Calculated properties

isolated Rh atom on unsupported graphene with a divacancy whose rim has 4 C sites occupied by O, adsorption minimum, periodically repeated 70-atom sheet by r2SCAN+rVV10 => adatom-side work function 3.78 eV
Nb on Pt(100) in pseudomorphic registry, 3 ML by r2SCAN+rVV10 => WF 4.70 eV, nearest-neighbor distance from the first layer to substrate Pt 2.81 angstrom, first-layer Bader charge per atom 0.60 e, abs(μ_spin) per atom (Hirshfeld, top layer) 0.00 μB, d-band center of the top layer relative to the Fermi level 0.86 eV
dinickel silicide (No. 62), free-standing [010] NW (diameter 0.57 nm), Ni6Si3 per period, 9 atoms in total by RPBE on rescaled r2SCAN geometries (remark: this method missed its lab check on elements' work functions) => work function Φ 4.39 eV
Cu on Pd(100) in pseudomorphic registry, 3 ML by r2SCAN+rVV10 (remark: the slab's magnetism may be an artefact) => WF 4.45 eV, nearest-neighbor distance from the first layer to substrate Pd 2.58 angstrom, first-layer Bader charge per atom 0.13 e, abs(μ_spin) per atom (Hirshfeld, top layer) 0.00 μB, d-band center of the top layer relative to the Fermi level -2.32 eV
atomic N overlayer on TiN(100) with both N and Ti exposed, supercell area of 1.07 nm² by rev-vdW-DF2 => φ (coverage 0.9 nm⁻²) 3.51 eV, average net Bader charge on each adsorbate at 0.9 nm^-2 -0.76 e
Si adlayer on the mixed Co/Si-terminated CoSi2(110) surface, supercell area of 1.21 nm² by rev-vdW-DF2 (remark: lies above a mixture of thinner and denser layers in rev-vdW-DF2) => φ (coverage 9.9 nm⁻²) 4.68 eV, average net Bader charge on each adsorbate at 9.9 nm^-2 0.07 e
titanium disilicide (No. 70), free-standing [010] NW (diameter 0.95 nm), a < b < c setting, 42 atoms per wire unit cell, composition Ti14Si28 by DFT-r2SCAN (remark: this method missed its lab check on elements' work functions; partly reconstructed from the ideal cut) => work function Φ 3.91 eV
an adlayer of atomic F on Si-terminated PtSi(011) (axes b < a < c), 1.58 nm² cell by rev-vdW-DF2 (remark: lies above a mixture of thinner and denser layers in rev-vdW-DF2; may be far too high, as forms that rebuild the surface were set aside) => φ (coverage 5.7 nm⁻²) 6.25 eV, average net Bader charge on each adsorbate at 5.7 nm^-2 -0.84 e
Nb on W(100) in pseudomorphic registry, film thickness 1 ML by r2SCAN+rVV10 (remark: the slab's magnetism may be an artefact) => WF 3.86 eV, nearest-neighbor distance from the first layer to substrate W 2.73 angstrom, first-layer Bader charge per atom 0.35 e, abs(μ_spin) per atom (Hirshfeld, top layer) 0.80 μB, d-band center of the top layer relative to the Fermi level 0.62 eV
SiCl-covered Mo(321), supercell area of 1.11 nm² by rev-vdW-DF2 => φ (coverage 7.2 nm⁻²) 5.34 eV, average net Bader charge on each adsorbate at 7.2 nm^-2 -0.33 e, φ (coverage 9.0 nm⁻²) 5.44 eV, average net Bader charge on each adsorbate at 9.0 nm^-2 -0.25 e, φ (coverage 9.9 nm⁻²) 5.37 eV, average net Bader charge on each adsorbate at 9.9 nm^-2 -0.22 e
Cl adatom layer on the (0001) face of cobalt, supercell area of 0.85 nm² by rev-vdW-DF2 => φ (coverage 1.2 nm⁻²) 5.17 eV, average net Bader charge on each adsorbate at 1.2 nm^-2 -0.50 e, φ (coverage 2.4 nm⁻²) 5.16 eV, average net Bader charge on each adsorbate at 2.4 nm^-2 -0.50 e, φ (coverage 4.7 nm⁻²) 5.20 eV, average net Bader charge on each adsorbate at 4.7 nm^-2 -0.49 e
ruthenium aluminide (No. 221), unsupported (100) film with a thickness of 0.75 nm, made, thickness 5 atomic layers, two Al-terminated surfaces, plus an ordered top-side N adlayer, areal density 5.6 at./nm² by RPBE on rescaled r2SCAN geometries (remark: this method missed its lab check on elements' work functions) => work function Φ averaged over both faces 3.73 eV
Fe/1H-NbS2 free-standing monolayer with one S2 double vacancy, both S atoms of a column removed (one Fe atom), adsorption minimum, periodically repeated 46-atom sheet by rev-vdW-DF2 => adatom-side work function 6.00 eV
IrAl (No. 221), unsupported (110) film with a thickness of 4.02 nm, made, thickness of 19 atomic planes by PBEsol on rescaled r2SCAN geometries (remark: this method missed its lab check on elements' work functions) => work function Φ 5.13 eV
C6H6-covered W(110), supercell area of 1.14 nm² by rev-vdW-DF2 => φ (coverage 0.9 nm⁻²) 4.27 eV, average net Bader charge on each adsorbate at 0.9 nm^-2 -0.97 e, φ (coverage 1.8 nm⁻²) 3.80 eV, average net Bader charge on each adsorbate at 1.8 nm^-2 -1.09 e, φ (coverage 2.6 nm⁻²) 3.45 eV, average net Bader charge on each adsorbate at 2.6 nm^-2 -1.18 e
one lithium atom on free-standing monolayer 1H-TaS2 with oxygen in place of one sulfur of the upper face, adsorbed from above, 48-atom sheet supercell by rev-vdW-DF2 => adatom-side work function 5.55 eV
bare Cu(110) following nitrogen adsorption, 11.2 × 10¹⁴ cm⁻² N added, 0.72 nm² supercell by r2SCAN+rVV10 (remark: a rebuilt layer, which a real surface needn't reach; this method missed its lab check on level shifts) => Φ 4.85 eV, ΔΦ relative to the unmodified surface 0.31 eV
single Mo atom on free-standing graphene with a mono-H-terminated divacancy (4 rim atoms, one H each), adsorption minimum, periodically repeated 74-atom sheet by r2SCAN+rVV10 => adatom-side work function 4.05 eV
acac/Rh(211), 1.07 nm² cell, acac: acetylacetonate by rev-vdW-DF2 => φ (coverage 0.9 nm⁻²) 4.74 eV, average net Bader charge on each adsorbate at 0.9 nm^-2 -0.56 e, φ (coverage 1.9 nm⁻²) 4.68 eV, average net Bader charge on each adsorbate at 1.9 nm^-2 -0.56 e, φ (coverage 2.8 nm⁻²) 3.62 eV, average net Bader charge on each adsorbate at 2.8 nm^-2 -0.57 e
nickel monosilicide (No. 62), unsupported (010) film with a thickness of 0.83 nm, made, thickness of 5 atomic planes by PBEsol on rescaled r2SCAN geometries (remark: this method missed its lab check on elements' work functions) => work function Φ 4.88 eV
one Pd atom on free-standing pristine graphene sheet under 6% biaxial tension, adsorption minimum, periodically repeated 72-atom sheet by r2SCAN+rVV10 => adatom-side work function 4.38 eV
one gallium atom on free-standing graphene with a six-atom hole (one ring) whose 6 rim atoms are replaced by oxygen, adsorption minimum, periodically repeated 66-atom sheet by r2SCAN+rVV10 => adatom-side work function 3.14 eV
V on Au(100) in pseudomorphic registry, film thickness 1 ML by r2SCAN+rVV10 => WF 4.08 eV, nearest-neighbor distance from the first layer to substrate Au 2.71 angstrom, first-layer Bader charge per atom 0.73 e, abs(μ_spin) per atom (Hirshfeld, top layer) 3.08 μB, d-band center of the top layer relative to the Fermi level 0.60 eV
C adatom overlayer on Al/Co-terminated CoAl(110), supercell area of 0.91 nm² by rev-vdW-DF2 => φ (coverage 6.6 nm⁻²) 5.21 eV, average net Bader charge on each adsorbate at 6.6 nm^-2 -1.19 e